First-principles data

LiScPdGe (P-43m), -1.5% biaxial strain in the (111) plane, other dimensions held; DFT-PBEsol; electronic DOS in a window of about ±0.4 eV centered on the Fermi energy 0.457 states/eV per atom; strain energy per atom 5.064 meV atom⁻¹; mean in-plane stress (negative in compression) -3.390 GPa
tetragonal Pt₂Si (I4/mmm), uniaxial strain ∥ [110]: +1%; DFT-r2SCAN; electronic DOS in a window of about ±0.2 eV centered on the Fermi energy 0.249 states/eV per atom; average Fermi velocity 10.57 10⁵ m/s; strain energy per atom 1.707 meV atom⁻¹; uniaxial stress (+ tensile, − compressive) 3.407 GPa